First-principles data

[MACE-MPA-0 (machine-learned potential)] tetragonal AlTiBi2O6 (I4/m) (remark: without LO-TO splitting): highest Γ-point phonon frequency = 614 cm^-1
[PET-OMat-S (machine-learned potential)] tetragonal Fe2MgSr3O6 (P4/mmm) (remark: without LO-TO splitting): highest Γ-point phonon frequency = 539 cm^-1
[DFT-PBE] cubic PbBaO3 (Pm-3m): DOS within ~0.2 eV of E_F = 0.123 states/eV per atom
[DFT-PBE] trigonal AlGaNAs (P3m1), -0.75% axial strain in the [0001] direction: volume = 17 Å3/atom
[MACE-MPA-0 (machine-learned potential)] monoclinic In2Cd3GeO8 (Cm): volume = 14 Å3/atom
[MACE-MPA-0 (machine-learned potential)] cubic SnNiCo2 (Fm-3m): lowest zone-centre optic mode frequency (negative when imaginary) = 136.0 cm^-1
[DFT (LDA)] monoclinic CuCo2Ru (Cm), -1.5% isotropic strain within the (100) plane: DOS within ~0.2 eV of E_F = 1.426 states/eV per atom, average band velocity magnitude at E_F = 2.206 10⁵ m/s, spin polarisation near the Fermi level = -18.51 %, maximum site-projected spin moment = 1.375 μB
[DFT-PBE] rhombohedral Cr7Ta6 (R-3m), in the W6Cr7 lattice: DOS within ~0.4 eV of E_F = 0.865 states/eV per atom